DFT results

Co3Ni (P-6m2), Fe substituting for Co (next to 9 Co and 3 Ni), 16.7% Fe; PBEsol+DMFT; largest screened d-shell local moment in the paramagnetic phase: 1.502 μB; maximum instantaneous local moment of a d shell: 2.255 μB
TiCoNiGa (F-43m); PBEsol+DMFT; largest screened d-shell local moment in the paramagnetic phase: 0.464 μB; maximum instantaneous local moment of a d shell: 1.587 μB